DFT results

compound & symmetry & system & functional & remark & result & lab value \\
\hline
CaB₂ZrS₃O₃ & P1, triclinic & - & HSE06 & - & calculated minimum direct band gap 3.466 eV; shear modulus (VRH average) 32.62 GPa; Hill-averaged Young's modulus 82.54 GPa; VRH Poisson's ratio 0.265; polycrystalline longitudinal elastic wave velocity vl 5.651 km/s; polycrystalline transverse sound velocity 3.194 km/s & - \\
hexagonal diamond silicon & P6₃/mmc, hexagonal & (112̄0) biaxial strain, ε = +2% & HSE06 & - & calculated minimum direct band gap 1.562 eV; strain energy per atom 11.20 meV per atom; mean in-plane stress σ∥ (positive = tensile) 4.350 GPa & unstrained Si (phase not stated): smallest direct gap = 3.4 eV (4.2 K, at Γ point) \\
GeSi5C2 & Pmm2 & +3.6% uniaxial strain along [100] & HISS & doubtful & calculated minimum direct band gap 0.446 eV & - \\
PdSiS₃ & C2/m, monoclinic & - & Hartree-Fock & - & calculated minimum direct band gap 9.927 eV & - \\
MgGe₂O₅ & Cmcm, orthorhombic & - & N12 & - & calculated minimum direct band gap 3.034 eV & - \\
Ag₅BiF₈ & C2/m, monoclinic & - & HSE12s+SOC & - & calculated minimum direct band gap 3.686 eV & - \\
FrLiHgS₂ & I4̄m2, tetragonal & - & HSE06 & - & calculated minimum direct band gap 2.033 eV & - \\
GeSi₃ & I4̄2d, tetragonal & +3% uniaxial deformation along [100], cell otherwise fixed & HSE06 & - & calculated minimum direct band gap 1.088 eV; strain energy per atom 9.090 meV per atom; uniaxial normal stress (compression negative) 4.634 GPa & - \\